Relaxed structures from a DFT study of the etch step *Ga + *AsH + HCl(g) + H2O(g) → *Ga-Cl + *AsH-H + H2O(g) (HCl splitting its H-Cl bond over Ga and AsH, with H2O as the proton's relay) on GaAs(100)-(2×2), ending in As dimers with one H each

They can include metastable forms and reference structures, such as a clean host or a free molecule. Learned potentials proposed many of the starting structures, and made any amorphous part.

A slab (As40ClGa32H11O), relaxed in r2SCAN+rVV10 with the first 36 atoms held:
85
Lattice="11.2952 0 0 0 11.2952 0 0 0 27.5" pbc="T T F"
H 3.93 3.989 6
H 10.189 4.482 6
H 9.578 9.637 6
H 4.541 10.13 6
As 6.582 0.918 7.049
As 1.889 1.906 7.049
As 0.935 6.565 7.049
As 7.537 7.554 7.049
As 3.645 3.647 7.444
As 10.473 4.824 7.444
As 9.293 9.295 7.444
As 4.826 10.472 7.444
Ga 2.819 0.202 8.573
Ga 5.653 2.621 8.573
Ga 0.199 2.83 8.589
Ga 2.625 5.642 8.589
Ga 8.466 5.85 8.573
Ga 0.005 8.269 8.573
Ga 5.847 8.477 8.589
Ga 8.273 11.289 8.589
As 9.883 1.412 9.899
As 7.059 4.236 9.864
As 4.236 7.059 9.899
As 1.412 9.883 9.864
As 4.236 1.412 10.125
As 9.883 7.059 10.125
As 1.412 4.236 10.158
As 7.059 9.883 10.158
Ga 0 0 11.433
Ga 5.648 0 11.433
Ga 2.824 2.824 11.433
Ga 8.471 2.824 11.433
Ga 0 5.648 11.433
Ga 5.648 5.648 11.433
Ga 2.824 8.471 11.433
Ga 8.471 8.471 11.433
As 4.287 4.194 12.838
As 9.83 4.279 12.838
As 9.934 9.841 12.839
As 4.186 9.924 12.839
As 1.452 1.363 12.854
As 7.018 1.464 12.852
As 7.102 7.008 12.853
As 1.371 7.109 12.852
Ga 8.497 0.008 14.112
Ga 11.268 2.819 14.115
Ga 2.846 5.651 14.114
Ga 5.624 8.462 14.115
Ga 5.654 2.856 14.4
Ga 8.464 5.616 14.402
Ga 0.002 8.495 14.397
Ga 2.825 11.271 14.398
As 1.405 4.24 15.438
As 7.057 9.888 15.432
As 9.877 1.418 15.485
As 4.244 7.046 15.485
As 4.239 1.417 15.862
As 7.064 4.23 15.917
As 9.886 7.052 15.864
As 1.413 9.883 15.899
Ga 8.262 8.528 17.046
Ga 11.273 0.245 17.092
Ga 8.501 2.583 17.127
Ga 2.581 2.856 17.056
Ga 0.231 5.602 17.08
Ga 5.618 5.865 17.119
Ga 2.851 8.227 17.086
Ga 5.899 11.28 17.063
As 10.484 3.638 18.239
As 3.626 4.821 18.22
As 4.819 9.319 18.193
As 9.303 10.47 18.212
As 7.555 0.892 18.644
As 0.939 1.91 18.624
As 1.896 6.562 18.625
As 6.571 7.6 18.578
H 4.513 9.655 19.636
H 9.617 10.097 19.643
H 10.174 3.981 19.676
H 3.913 4.436 19.652
Cl 6.921 4.045 20.102
H 6.236 5.008 20.755
H 5.819 6.921 20.809
H 4.547 6.204 21.292
O 5.5 6.244 21.436

A slab (As40ClGa32H11O), relaxed in r2SCAN+rVV10 with the first 36 atoms held:
85
Lattice="11.2952 0 0 0 11.2952 0 0 0 27.5" pbc="T T F"
H 3.93 3.989 6
H 10.189 4.482 6
H 9.578 9.637 6
H 4.541 10.13 6
As 6.582 0.918 7.049
As 1.889 1.906 7.049
As 0.935 6.565 7.049
As 7.537 7.554 7.049
As 3.645 3.647 7.444
As 10.473 4.824 7.444
As 9.293 9.295 7.444
As 4.826 10.472 7.444
Ga 2.819 0.202 8.573
Ga 5.653 2.621 8.573
Ga 0.199 2.83 8.589
Ga 2.625 5.642 8.589
Ga 8.466 5.85 8.573
Ga 0.005 8.269 8.573
Ga 5.847 8.477 8.589
Ga 8.273 11.289 8.589
As 9.883 1.412 9.899
As 7.059 4.236 9.864
As 4.236 7.059 9.899
As 1.412 9.883 9.864
As 4.236 1.412 10.125
As 9.883 7.059 10.125
As 1.412 4.236 10.158
As 7.059 9.883 10.158
Ga 0 0 11.433
Ga 5.648 0 11.433
Ga 2.824 2.824 11.433
Ga 8.471 2.824 11.433
Ga 0 5.648 11.433
Ga 5.648 5.648 11.433
Ga 2.824 8.471 11.433
Ga 8.471 8.471 11.433
As 4.286 4.193 12.839
As 9.83 4.279 12.839
As 9.933 9.841 12.839
As 4.185 9.924 12.839
As 1.452 1.363 12.854
As 7.017 1.464 12.852
As 7.101 7.008 12.853
As 1.371 7.11 12.851
Ga 8.494 0.008 14.112
Ga 11.269 2.82 14.115
Ga 2.846 5.652 14.112
Ga 5.622 8.462 14.113
Ga 5.653 2.855 14.402
Ga 8.462 5.615 14.403
Ga 0.001 8.495 14.397
Ga 2.824 11.271 14.398
As 1.406 4.24 15.439
As 7.057 9.887 15.433
As 9.876 1.419 15.483
As 4.242 7.046 15.483
As 4.238 1.417 15.864
As 7.062 4.229 15.917
As 9.884 7.051 15.865
As 1.412 9.883 15.898
Ga 8.262 8.526 17.048
Ga 11.271 0.245 17.088
Ga 8.501 2.582 17.126
Ga 2.579 2.857 17.059
Ga 0.228 5.601 17.078
Ga 5.614 5.863 17.118
Ga 2.849 8.226 17.084
Ga 5.899 11.278 17.062
As 10.48 3.638 18.238
As 3.623 4.823 18.223
As 4.817 9.318 18.191
As 9.305 10.469 18.208
As 7.557 0.888 18.644
As 0.934 1.908 18.624
As 1.891 6.564 18.623
As 6.566 7.598 18.577
H 4.511 9.652 19.635
H 9.632 10.103 19.637
H 10.164 3.982 19.673
H 3.915 4.447 19.657
Cl 6.952 4.036 20.091
H 6.295 5.007 20.767
H 5.878 6.908 20.813
H 4.638 6.196 21.388
O 5.598 6.239 21.468

A slab (As40ClGa32H9), relaxed in r2SCAN+rVV10 with the first 36 atoms held:
82
Lattice="11.2952 0 0 0 11.2952 0 0 0 27.5" pbc="T T F"
H 3.93 3.989 6
H 10.189 4.482 6
H 9.578 9.637 6
H 4.541 10.13 6
As 6.582 0.918 7.049
As 1.889 1.906 7.049
As 0.935 6.565 7.049
As 7.537 7.554 7.049
As 3.645 3.647 7.444
As 10.473 4.824 7.444
As 9.293 9.295 7.444
As 4.826 10.472 7.444
Ga 2.819 0.202 8.573
Ga 5.653 2.621 8.573
Ga 0.199 2.83 8.589
Ga 2.625 5.642 8.589
Ga 8.466 5.85 8.573
Ga 0.005 8.269 8.573
Ga 5.847 8.477 8.589
Ga 8.273 11.289 8.589
As 9.883 1.412 9.899
As 7.059 4.236 9.864
As 4.236 7.059 9.899
As 1.412 9.883 9.864
As 4.236 1.412 10.125
As 9.883 7.059 10.125
As 1.412 4.236 10.158
As 7.059 9.883 10.158
Ga 0 0 11.433
Ga 5.648 0 11.433
Ga 2.824 2.824 11.433
Ga 8.471 2.824 11.433
Ga 0 5.648 11.433
Ga 5.648 5.648 11.433
Ga 2.824 8.471 11.433
Ga 8.471 8.471 11.433
As 7.028 1.452 12.847
As 4.287 4.193 12.847
As 9.859 4.267 12.836
As 9.934 9.842 12.836
As 4.196 9.9 12.838
As 1.441 1.398 12.856
As 7.064 7.023 12.856
As 1.367 7.114 12.851
Ga 2.84 5.656 14.113
Ga 8.498 11.294 14.122
Ga 0.015 2.87 14.186
Ga 5.576 8.432 14.186
Ga 8.47 5.626 14.331
Ga 2.817 11.271 14.334
Ga 5.666 2.834 14.387
Ga 11.291 8.504 14.401
As 7.057 9.865 15.447
As 9.903 1.413 15.485
As 1.442 4.326 15.551
As 4.147 7.026 15.585
As 4.263 1.348 15.808
As 7.128 4.208 15.843
As 9.84 7.044 15.804
As 1.432 9.923 15.847
Ga 2.657 2.795 16.99
Ga 5.682 5.815 17.014
Ga 0.006 0.24 17.089
Ga 8.534 2.572 17.111
Ga 8.232 8.47 17.058
Ga 5.897 11.231 17.081
Ga 0.172 5.712 17.154
Ga 2.763 8.288 17.188
Cl 4.278 4.192 18.161
As 9.312 10.447 18.213
As 10.524 3.652 18.25
As 4.829 9.247 18.251
As 7.564 0.89 18.63
As 1.003 1.939 18.614
As 0.991 7.46 18.634
As 6.552 7.483 18.613
H 9.629 10.101 19.648
H 10.205 3.94 19.7
H 4.569 9.594 19.699
H 2.031 4.895 19.904
H 3.503 6.492 20.038
As 2.074 6.286 20.513

A slab (As40ClGa32H9), relaxed in r2SCAN+rVV10 with the first 36 atoms held:
82
Lattice="11.2952 0 0 0 11.2952 0 0 0 27.5" pbc="T T F"
H 3.93 3.989 6
H 10.189 4.482 6
H 9.578 9.637 6
H 4.541 10.13 6
As 6.582 0.918 7.049
As 1.889 1.906 7.049
As 0.935 6.565 7.049
As 7.537 7.554 7.049
As 3.645 3.647 7.444
As 10.473 4.824 7.444
As 9.293 9.295 7.444
As 4.826 10.472 7.444
Ga 2.819 0.202 8.573
Ga 5.653 2.621 8.573
Ga 0.199 2.83 8.589
Ga 2.625 5.642 8.589
Ga 8.466 5.85 8.573
Ga 0.005 8.269 8.573
Ga 5.847 8.477 8.589
Ga 8.273 11.289 8.589
As 9.883 1.412 9.899
As 7.059 4.236 9.864
As 4.236 7.059 9.899
As 1.412 9.883 9.864
As 4.236 1.412 10.125
As 9.883 7.059 10.125
As 1.412 4.236 10.158
As 7.059 9.883 10.158
Ga 0 0 11.433
Ga 5.648 0 11.433
Ga 2.824 2.824 11.433
Ga 8.471 2.824 11.433
Ga 0 5.648 11.433
Ga 5.648 5.648 11.433
Ga 2.824 8.471 11.433
Ga 8.471 8.471 11.433
As 7.028 1.452 12.847
As 4.287 4.192 12.847
As 9.856 4.269 12.837
As 9.934 9.841 12.836
As 4.195 9.902 12.838
As 1.442 1.396 12.855
As 7.067 7.022 12.856
As 1.367 7.113 12.851
Ga 2.841 5.657 14.112
Ga 8.498 11.293 14.122
Ga 0.012 2.867 14.18
Ga 5.579 8.434 14.182
Ga 8.471 5.627 14.338
Ga 2.818 11.271 14.337
Ga 5.665 2.834 14.387
Ga 11.292 8.504 14.4
As 7.058 9.865 15.447
As 9.901 1.414 15.484
As 1.439 4.321 15.542
As 4.149 7.032 15.578
As 4.264 1.35 15.812
As 7.123 4.208 15.849
As 9.846 7.044 15.811
As 1.43 9.922 15.847
Ga 2.65 2.796 16.988
Ga 5.678 5.825 17.014
Ga 0.004 0.24 17.088
Ga 8.532 2.571 17.113
Ga 8.229 8.469 17.06
Ga 5.897 11.228 17.084
Ga 0.175 5.698 17.153
Ga 2.765 8.29 17.182
Cl 4.229 4.233 18.166
As 4.829 9.25 18.25
As 9.311 10.447 18.212
As 10.522 3.648 18.253
As 7.565 0.889 18.631
As 1.001 1.937 18.614
As 6.55 7.485 18.617
As 1.048 7.4 18.652
H 9.63 10.102 19.648
H 10.205 3.94 19.701
H 4.565 9.597 19.697
H 1.763 4.832 20.081
As 2.388 6.196 20.326
H 1.36 6.514 21.405

A slab (As40ClGa32H9), relaxed in r2SCAN+rVV10 with the first 36 atoms held:
82
Lattice="11.2952 0 0 0 11.2952 0 0 0 27.5" pbc="T T F"
H 3.93 3.989 6
H 10.189 4.482 6
H 9.578 9.637 6
H 4.541 10.13 6
As 6.582 0.918 7.049
As 1.889 1.906 7.049
As 0.935 6.565 7.049
As 7.537 7.554 7.049
As 3.645 3.647 7.444
As 10.473 4.824 7.444
As 9.293 9.295 7.444
As 4.826 10.472 7.444
Ga 2.819 0.202 8.573
Ga 5.653 2.621 8.573
Ga 0.199 2.83 8.589
Ga 2.625 5.642 8.589
Ga 8.466 5.85 8.573
Ga 0.005 8.269 8.573
Ga 5.847 8.477 8.589
Ga 8.273 11.289 8.589
As 9.883 1.412 9.899
As 7.059 4.236 9.864
As 4.236 7.059 9.899
As 1.412 9.883 9.864
As 4.236 1.412 10.125
As 9.883 7.059 10.125
As 1.412 4.236 10.158
As 7.059 9.883 10.158
Ga 0 0 11.433
Ga 5.648 0 11.433
Ga 2.824 2.824 11.433
Ga 8.471 2.824 11.433
Ga 0 5.648 11.433
Ga 5.648 5.648 11.433
Ga 2.824 8.471 11.433
Ga 8.471 8.471 11.433
As 7.028 1.452 12.847
As 4.287 4.193 12.848
As 9.858 4.268 12.837
As 9.933 9.841 12.836
As 4.196 9.9 12.837
As 1.44 1.399 12.854
As 7.065 7.023 12.857
As 1.367 7.114 12.851
Ga 2.84 5.656 14.113
Ga 8.498 11.293 14.122
Ga 0.013 2.869 14.184
Ga 5.575 8.431 14.188
Ga 8.472 5.627 14.334
Ga 2.818 11.272 14.33
Ga 5.666 2.834 14.387
Ga 11.291 8.504 14.401
As 7.057 9.863 15.448
As 9.901 1.414 15.485
As 1.443 4.322 15.549
As 4.143 7.027 15.587
As 4.264 1.347 15.806
As 7.127 4.209 15.845
As 9.845 7.042 15.809
As 1.43 9.928 15.842
Ga 2.657 2.792 16.988
Ga 5.678 5.815 17.015
Ga 0.005 0.241 17.088
Ga 8.534 2.573 17.112
Ga 8.233 8.469 17.059
Ga 5.898 11.231 17.08
Ga 0.182 5.708 17.157
Ga 2.758 8.298 17.184
Cl 4.272 4.185 18.161
As 4.828 9.25 18.25
As 9.312 10.447 18.213
As 10.527 3.651 18.252
As 7.565 0.89 18.63
As 1.004 1.937 18.614
As 0.995 7.463 18.635
As 6.549 7.484 18.613
H 9.63 10.102 19.648
H 10.207 3.938 19.701
H 4.567 9.597 19.698
H 3.547 6.422 19.925
H 1.962 4.933 20.012
As 2.147 6.357 20.513

A slab (As40ClGa32H9), relaxed in r2SCAN+rVV10 with the first 36 atoms held:
82
Lattice="11.2952 0 0 0 11.2952 0 0 0 27.5" pbc="T T F"
H 3.93 3.989 6
H 10.189 4.482 6
H 9.578 9.637 6
H 4.541 10.13 6
As 6.582 0.918 7.049
As 1.889 1.906 7.049
As 0.935 6.565 7.049
As 7.537 7.554 7.049
As 3.645 3.647 7.444
As 10.473 4.824 7.444
As 9.293 9.295 7.444
As 4.826 10.472 7.444
Ga 2.819 0.202 8.573
Ga 5.653 2.621 8.573
Ga 0.199 2.83 8.589
Ga 2.625 5.642 8.589
Ga 8.466 5.85 8.573
Ga 0.005 8.269 8.573
Ga 5.847 8.477 8.589
Ga 8.273 11.289 8.589
As 9.883 1.412 9.899
As 7.059 4.236 9.864
As 4.236 7.059 9.899
As 1.412 9.883 9.864
As 4.236 1.412 10.125
As 9.883 7.059 10.125
As 1.412 4.236 10.158
As 7.059 9.883 10.158
Ga 0 0 11.433
Ga 5.648 0 11.433
Ga 2.824 2.824 11.433
Ga 8.471 2.824 11.433
Ga 0 5.648 11.433
Ga 5.648 5.648 11.433
Ga 2.824 8.471 11.433
Ga 8.471 8.471 11.433
As 7.028 1.452 12.847
As 4.287 4.193 12.847
As 9.856 4.268 12.837
As 9.934 9.841 12.836
As 4.195 9.902 12.837
As 1.442 1.396 12.855
As 7.067 7.022 12.855
As 1.367 7.113 12.851
Ga 2.841 5.657 14.113
Ga 8.498 11.294 14.122
Ga 0.012 2.867 14.181
Ga 5.579 8.434 14.181
Ga 8.47 5.626 14.336
Ga 2.817 11.271 14.338
Ga 5.665 2.834 14.387
Ga 11.292 8.504 14.401
As 7.058 9.865 15.447
As 9.902 1.413 15.484
As 1.439 4.322 15.543
As 4.15 7.032 15.578
As 4.264 1.351 15.813
As 7.123 4.208 15.848
As 9.844 7.044 15.809
As 1.431 9.921 15.849
Ga 2.651 2.798 16.988
Ga 5.679 5.824 17.013
Ga 0.004 0.24 17.089
Ga 8.533 2.571 17.112
Ga 8.229 8.469 17.059
Ga 5.897 11.229 17.084
Ga 0.172 5.699 17.152
Ga 2.767 8.288 17.184
Cl 4.231 4.235 18.166
As 9.311 10.447 18.213
As 10.521 3.648 18.252
As 4.829 9.25 18.25
As 7.565 0.89 18.631
As 1.001 1.938 18.614
As 6.551 7.485 18.616
As 1.047 7.399 18.651
H 9.63 10.101 19.648
H 10.203 3.941 19.7
H 4.565 9.595 19.698
H 1.777 4.812 20.047
As 2.367 6.184 20.333
H 1.306 6.459 21.391

A slab (As40ClGa32H9), relaxed in r2SCAN+rVV10 with the first 36 atoms held:
82
Lattice="11.2952 0 0 0 11.2952 0 0 0 27.5" pbc="T T F"
H 3.93 3.989 6
H 10.189 4.482 6
H 9.578 9.637 6
H 4.541 10.13 6
As 6.582 0.918 7.049
As 1.889 1.906 7.049
As 0.935 6.565 7.049
As 7.537 7.554 7.049
As 3.645 3.647 7.444
As 10.473 4.824 7.444
As 9.293 9.295 7.444
As 4.826 10.472 7.444
Ga 2.819 0.202 8.573
Ga 5.653 2.621 8.573
Ga 0.199 2.83 8.589
Ga 2.625 5.642 8.589
Ga 8.466 5.85 8.573
Ga 0.005 8.269 8.573
Ga 5.847 8.477 8.589
Ga 8.273 11.289 8.589
As 9.883 1.412 9.899
As 7.059 4.236 9.864
As 4.236 7.059 9.899
As 1.412 9.883 9.864
As 4.236 1.412 10.125
As 9.883 7.059 10.125
As 1.412 4.236 10.158
As 7.059 9.883 10.158
Ga 0 0 11.433
Ga 5.648 0 11.433
Ga 2.824 2.824 11.433
Ga 8.471 2.824 11.433
Ga 0 5.648 11.433
Ga 5.648 5.648 11.433
Ga 2.824 8.471 11.433
Ga 8.471 8.471 11.433
As 7.027 1.452 12.847
As 4.287 4.193 12.847
As 9.856 4.268 12.837
As 9.933 9.842 12.836
As 4.195 9.902 12.837
As 1.441 1.396 12.854
As 7.066 7.022 12.856
As 1.366 7.114 12.851
Ga 2.839 5.655 14.112
Ga 8.497 11.294 14.122
Ga 0.011 2.866 14.181
Ga 5.577 8.434 14.181
Ga 8.471 5.627 14.338
Ga 2.818 11.272 14.335
Ga 5.665 2.835 14.388
Ga 11.291 8.504 14.4
As 7.057 9.864 15.447
As 9.9 1.413 15.485
As 1.438 4.319 15.542
As 4.148 7.03 15.579
As 4.264 1.351 15.811
As 7.125 4.208 15.85
As 9.847 7.043 15.811
As 1.429 9.924 15.847
Ga 2.648 2.793 16.987
Ga 5.677 5.821 17.014
Ga 0.006 0.244 17.088
Ga 8.537 2.573 17.116
Ga 8.233 8.471 17.058
Ga 5.899 11.231 17.081
Ga 0.181 5.703 17.153
Ga 2.77 8.296 17.18
Cl 4.232 4.231 18.165
As 9.313 10.447 18.212
As 10.526 3.65 18.252
As 4.831 9.252 18.251
As 7.565 0.888 18.631
As 1.002 1.937 18.616
As 6.551 7.486 18.614
As 1.055 7.408 18.65
H 9.63 10.099 19.647
H 10.207 3.941 19.7
H 4.566 9.597 19.698
H 3.624 6.676 20.068
As 2.256 6.065 20.324
H 1.953 7.103 21.398
